Calculated properties

dissociation of adsorbed CO<sub>2</sub> into adsorbed CO and adsorbed O on the Si-terminated (110) surface of Mo<sub>3</sub>Si precovered with 17.0 O per nm², supercell area of 1.35 nm² by optB88-vdW//rev-vdW-DF2 (remark: the same calculation in rev-vdW-DF2 missed its lab check on clean surfaces' barriers; the layer has a lower arrangement that the search missed; the surface itself rearranges; counts from the reactant's rearranged layer; the top may be too high, as its layer is in a higher form than the reactant's; the search may have missed a lower arrangement of the layer; may include a further rebuilding of the surface) → E<sub>a</sub>,app (from the gas-phase reactant) 1.26 eV
GaP, gallium vacancy neighboring a silicon substitutional on gallium, charge 0, spin 1, about Cs symmetry, nucleus: Ga with 4 P at 2.35 to 2.38 Å, 2.35 Å from the atom with the most spin, mean of 2 alike by HSE06 (remark: the isotropic part lacks core polarization) → isotropic hyperfine parameter a(⁶⁹Ga) -24.2 MHz, axial hyperfine coupling constant b of ⁶⁹Ga (with A∥ = a + 2b) 1.79 MHz
Cu (space group Fm-3m), ordered alloy with Te on 1 of 16 Cu sites, charge-neutral Cu<sub>15</sub>Te supercell (Im-3m) under uniaxial tensile stress along [110] by RPBE → true tensile stress σ at ε = 1% 0.87 GPa, true tensile stress σ at ε = 2.5% 1.90 GPa, true tensile stress σ at ε = 5% 2.86 GPa, true tensile stress σ at ε = 6.2% 3.08 GPa, true tensile stress σ at ε = 7.5% 3.14 GPa, true tensile stress σ at ε = 8.8% 3.07 GPa
amorphous oxide with a metal composition of In:Ga:Zn = 4:2:3, H atom (neighbours Zn at 1.57 Å (which has 3 O), In at 2.08 Å (5 O); nearest O at 2.38 and 2.53 Å) at an O vacancy holding one H (charge -1; as H on metal; the missing O was bonded to 3 In and 1 Zn; nearest metals In at 2.0 Å, In at 2.0 Å, Zn at 2.3 Å, In at 2.7 Å and Zn at 3.2 Å) by r²SCAN (remark: such values missed their lab check, which had only other elements; a learned potential made the glass; it may ionize in a larger cell; metals trap two of the electrons, and in HSE06 such forms are almost never as stable as charge +1) → ²H C_Q 0.066 MHz, η<sub>Q</sub> 0.20
alpha-Sb<sub>2</sub>Te<sub>3</sub>, cobalt substitutional on antimony by r²SCAN+rVV10 with HSE06 band edges (remark: a charge may not be stable; a further charge may be stable; this method missed its lab check) → minimum stable charge state -2 e
P3̅m1 HfS<sub>2</sub> with Cl at 6.2×10²⁰ cm⁻³ on 2.08% of S sites, bulk layered phase, periodic dopants (q = 0), cell fixed to the undoped r2SCAN+rVV10 lattice by r²SCAN+rVV10 (remark: not checked against measurements) → average linear lattice expansion if the cell were free to relax -0.024 %, lattice strain Δc/c₀ at zero stress 0.168 %, lattice strain perpendicular to the c axis upon cell relaxation -0.120 %, ratio of linear lattice strain to dopant concentration, ε/N -0.39 Å3, calculated energy gap change attributable purely to doping-induced lattice strain -0.001 eV
tetragonal ordered AlSb<sub>0.5</sub>As<sub>0.5</sub> (space group P-4m2), erbium substitutional on aluminum, ordered alloy, chemical potentials referenced to the elemental phases by r²SCAN+rVV10 with HSE06 band edges (remark: the guest's 4f shell is frozen; not checked against measurements) → formation energy (E<sub>F</sub> = E<sub>g</sub>/2) -0.39 eV, q minimizing the formation energy E<sub>f</sub>(q) at E<sub>F</sub> = E<sub>g</sub>/2 above the VBM 0.00 e
clean W(110) surface after uptake of 3.5 I atoms/nm², 0.85 nm² supercell by r²SCAN+rVV10 (remark: this method missed its lab check on level shifts) → vacuum level relative to the Fermi level 4.10 eV, change in work function from the unmodified surface -0.83 eV
aqueous conversion of [Zr(C2H5O2)(OH)(H2O)5]²⁺ (distorted capped octahedral, singlet, ligand bound by 1 alcohol O, protonated at alcohol O) to [Zr(C2H5O2)(OH)(H2O)6]²⁺ (dodecahedral, singlet, ligand bound by 1 alcohol O, protonated at alcohol O), balanced by liquid water; ligand, in any protonation state: ethylene glycol by ωB97M-V/SMD//B3LYP-D4 with no outer waters (remark: not checked against measurements) → ΔG⦵ at 25 °C 8.4 kJ/mol
hydroxylated α-Al<sub>2</sub>O<sub>3</sub>(0001) surface (15.3 bridging OH nm⁻²), reaction O-H* + TaCl5 → O-TaCl4* + HCl (first ligand exchange), 1.37 nm² supercell by RPBE//r²SCAN+rVV10 (remark: r2SCAN+rVV10 missed its lab check on barriers; a lower path may exist; the path ends above the lowest product, and the step's own rise may be far lower) → maximum uphill energy along the full pathway through desorption, from any state to any later one 0.60 eV
amorphous InGaO_x (In/Ga = 3/1), O atom (bonded to 3 In at 2.05 to 2.22 Å), sample 8, generated by quenching, no defect introduced by r²SCAN (remark: such values missed their lab check; a learned potential made the glass) → ¹⁷O quadrupole coupling C_Q (eQV_zz/h) 4.97 MHz, η<sub>Q</sub> 0.70
formation of [Ge(H<sub>3</sub>SiO<sub>4</sub>)<sub>2</sub>(OH)<sub>3</sub>(H<sub>2</sub>O)]⁻ from [Ge(H<sub>3</sub>SiO<sub>4</sub>)(OH)<sub>4</sub>]⁻ and H<sub>4</sub>SiO<sub>4</sub> in water, ligand, in any protonation state: silicate by PBE0-D3(BJ)/SMD//B3LYP-D4 with 12 explicit outer waters (remark: not checked against measurements, and ωB97M-V/SMD's mean absolute error on binding constants is 2.5 log units) → logarithmic equilibrium constant log K at 25 °C -0.2
hydroxylated monoclinic ZrO2(-111), with 2.3 terminal OH, 2.3 bridging OH and 2.3 H2O per nm², etch step HBr(g) → Br (on 1 Zr) + H (on 1 O) (HBr splitting its H-Br bond, starting over Zr and O), 1.33 nm² cell by r²SCAN+rVV10 (remark: charges from the smooth valence density) → overall Bader (AIM) charge on the atoms of gas-phase origin at the TS geometry 0.03 e, q<sub>Bader</sub> summed over the atoms from the gas (adsorbed product state) -0.05 e
anatase TiO<sub>2</sub> (I41/amd) doped with F on 1.56% of the O sites (9.1×10²⁰ cm⁻³), neutral dopants on a regular lattice, r2SCAN cell of the dopant-free crystal, SOC off by LAK on r²SCAN geometries (remark: the same calculation in HSE06 missed its lab check) → calculated Δ(E<sub>C</sub> − E<sub>V</sub>) on doping for the host-like band edges 0.071 eV
Ru (10-15)[1-210] STGB (hcp), pulled along its normal at 0 K with the lateral lattice held, 60-site bicrystal 2.7 Å across at its narrowest with boundaries 12 Å apart, 450 eV cutoff, strain counted from the clean bicrystal's length by r²SCAN → d(Ru–Ru) of the most-stretched pair at ε = 0% 2.93 Å, largest void radius at 0% strain (measured to the nearest nucleus) 2.1 Å
GaF<sub>3</sub> in its bulk form (space group R-3c), etch reaction GaF3(s) + 3 CF3COOH(g) → Ga(CF3COO)3(g) + 3 HF(g) by RPBE//r²SCAN+rVV10 (remark: only r2SCAN+rVV10 has a lab check's verdict) → total reaction energy per atom removed 1.19 eV
Ta in place of one Si atom in the top plane of the Si-terminated C49-TiSi2(021) surface, axes a < c < b by rev-vdW-DF2 (remark: this method missed its lab check on pure metals; the real surface would probably be partly covered by its own adatoms; metastable, as the impurity lies lower away from the site) → substitutional formation energy E<sub>form</sub> (Ta supplied by solid tantalum, Si removed to solid silicon) 1.93 eV, segregation energy relative to the equivalent site 5.4 Å below the surface (negative if this site is favored) 0.47 eV
gaseous AsH2Cl, name: chloroarsine by G0W0@ωB97X-D3(BJ)//ωB97X-D3(BJ) (remark: not checked against measurements) → negative of the energy of occupied level 6 relative to vacuum, counted from the highest, degenerate levels grouped 20.5 eV, negative of the energy of occupied level 7 relative to vacuum, counted from the highest, degenerate levels grouped 25.4 eV
gaseous Pt(MeCp), name: (methylcyclopentadienyl)platinum by G0W0@ωB97X-D3(BJ)//ωB97X-D3(BJ) (remark: not checked against measurements) → negative of the energy of occupied level 1 relative to vacuum, counted from the highest, degenerate levels grouped 7.0 eV, negative of the energy of occupied level 2 relative to vacuum, counted from the highest, degenerate levels grouped 7.4 eV, negative of the energy of occupied level 3 relative to vacuum, counted from the highest, degenerate levels grouped 7.8 eV, negative of the energy of occupied level 4 relative to vacuum, counted from the highest, degenerate levels grouped 8.1 eV, negative of the energy of occupied level 5 relative to vacuum, counted from the highest, degenerate levels grouped 8.2 eV, negative of the energy of occupied level 6 relative to vacuum, counted from the highest, degenerate levels grouped 8.4 eV
4-atom tin cluster adsorbed on the α-cristobalite SiO<sub>2</sub>(101) surface bearing 2.4 trimethylsiloxy and 2.4 OH groups per nm², most stable configuration found, no reaction with the surface by PBEsol (remark: the same calculation in r2SCAN+rVV10 missed its lab check; the program warned about an electronic state) → binding energy per atom relative to free atoms (positive = bound) 2.54 eV
TiO<sub>2</sub>(101) (anatase), bare, reaction H2O → OH* + H* (dissociative adsorption), cell area 1.16 nm² by transition-state theory on rev-vdW-DF2//r²SCAN+rVV10 (remark: r2SCAN+rVV10 missed its lab check on barriers) → log10 of the reaction rate per free site (s⁻¹) from the gas phase at 1 Torr and 400 °C 4.9, base-10 logarithm of the forward reaction rate constant (s⁻¹) from the adsorbed complex at 100 °C 6.2, base-10 logarithm of the forward reaction rate constant (s⁻¹) from the adsorbed complex at 200 °C 7.5, base-10 logarithm of the forward reaction rate constant (s⁻¹) from the adsorbed complex at 300 °C 8.3, base-10 logarithm of the forward reaction rate constant (s⁻¹) from the adsorbed complex at 400 °C 8.8
freestanding (001)-oriented monoclinic ZrO<sub>2</sub> (P21/c) thin film with a thickness of 6 cation layers, 2×1 cell, bare, 2 Sc_Zr + 1 V_O per 54 Å² cell, dopants in the second cation layer by one-shot HSE06 on r²SCAN+rVV10 orbitals and geometries (remark: not checked against measurements; includes a move of the O vacancy to the surface) → Sc substitution energy, bixbyite-structure Sc<sub>2</sub>O<sub>3</sub> consumed and monoclinic ZrO<sub>2</sub> produced 0.338 eV per Sc
indium on the silicon site near the interface of a-SiO<sub>2</sub> on a-InGaZnO<sub>4</sub>, 4-coordinated site (all O) in amorphous SiO<sub>2</sub>, 2.1 Å away from interface 1 by HSE06 (remark: one site in one model; includes a wider rearrangement of the stack; involves a charge at which the stack's own anions bond to each other; not converged with the cell's size; its depth differs with its charge; this method missed its lab check) → U_eff (q = 0) -0.11 eV
Tl-doped AlN (P63mc, 2.78% of Al sites substituted, 1.3×10²¹ cm⁻³), neutral dopants on a regular lattice, r2SCAN cell of the dopant-free crystal, SOC off by HSE06 on r²SCAN geometries (remark: not checked against measurements) → M<sub>rms</sub>·V<sub>cell</sub> for dopant scattering of electrons (q = 0.63 Å⁻¹, states 0.80 eV from E<sub>c</sub>) 48 eV Å³
amorphous In-Ga-Zn oxide (In:Ga:Zn = 5:1:6), O atom (bonded to 1 In and 3 Zn; 3.18 Å from the defect) at an O vacancy with one H 2.5 Å away (charge -1; as H on metal; the missing O was bonded to 3 In; the metals nearest to the vacant site are In at 1.9 Å, In at 2.2 Å, In at 2.4 Å, In at 2.5 Å and Ga at 3.6 Å) by HSE06 on r²SCAN geometries (remark: such values missed their lab check; a learned potential made the glass; it may ionize in a larger cell; metals trap two of the electrons, and in HSE06 such forms are almost never as stable as charge +1; includes a lasting rearrangement of the glass) → ¹⁷O quadrupole coupling C_Q (eQV_zz/h) -1.19 MHz
amorphous InGaO_x (In/Ga = 1/1), O atom (bonded to 3 In and 1 Ga; 3.53 Å from the defect) at interstitial H (charge -1; as H on metal; nearest metals Ga at 1.5 Å, Ga at 2.6 Å, Ga at 2.9 Å, In at 2.9 Å and Ga at 3.0 Å) by LAK on r²SCAN geometries (remark: such values missed their lab check; a learned potential made the glass; usually not the lowest form at this charge; includes a lasting rearrangement of the glass) → ¹⁷O quadrupole coupling C_Q (eQV_zz/h) 3.70 MHz
Ru at the Σ7 (321)[-111] symmetric tilt grain boundary in bcc Mo, substituting for Mo, 2.69 solute atoms per nm² by PBEsol + Landauer transport (remark: the same calculation in r2SCAN missed its lab check on pure metals' clean boundaries; the solute changed the boundary's structure; may not be converged) → solute-induced increase in specific grain boundary resistance 0.062 fΩ m², specific resistance 0.801 fΩ m², mean electron reflection probability 49.7 %, Landauer conductance divided by cross-sectional area 0.6200 ×10¹⁵ S/m²
PtAl2 (space group Fm-3m), fluorite-type structure, under a constant hydrostatic tension of 2 GPa, in tension along [111], other stresses relaxed, stress and strain counted from the hydrostatic state by r²SCAN → ρv² of the slowest elastic wave at 15% elongation 2.9 GPa
AlN, hafnium substitutional on aluminum, charge -1, spin 1, about Cs symmetry, nucleus: Al with 4 N at 1.90 to 1.94 Å, 2.9 Å from the atom with the most spin, mean of 2 alike by r²SCAN on HSE06 geometries (remark: the ground state is unsure; the isotropic part lacks core polarization) → isotropic component of the aluminum-27 hyperfine interaction 9.68 MHz, axial part b of the aluminum-27 hyperfine interaction (A∥ = A<sub>iso</sub> + 2b) 4.91 MHz
N<sub>2</sub>/Al(111), clean surface, adsorbed without dissociation, 0.91/nm² by r²SCAN+rVV10 → surface preparation energy (distortion to the adsorption geometry) 0.00 eV, E<sub>def</sub>(adsorbate) 0.00 eV, adsorbate-slab interaction energy, excluding deformation energies -0.08 eV, nonlocal dispersion contribution to the adsorption energy -0.06 eV, change in zero-point energy upon adsorption 0.00 eV, highest normal-mode wavenumber of the adsorbate in the harmonic approximation 2420 cm^-1
reaction Co(iPr-amd)2* + O* → Co(CH3CH(CH2)NC(CH3)NCH(CH3)CH3)(iPr-amd)* + OH* on Co(0001), iPr-amd: N,N'-diisopropylacetamidinate by rev-vdW-DF2 → net charge on the adsorbate at the saddle point (Bader partitioning) -1.39 e
amorphous oxide with a metal composition of In:Ga:Zn = 10:1:1, O atom (bonded to 3 In and 1 Ga at 2.06 to 2.31 Å), sample 7, generated by quenching, no defect introduced by HSE06 on r²SCAN geometries (remark: such values missed their lab check; a learned potential made the glass) → ¹⁷O quadrupole coupling C_Q (eQV_zz/h) 1.86 MHz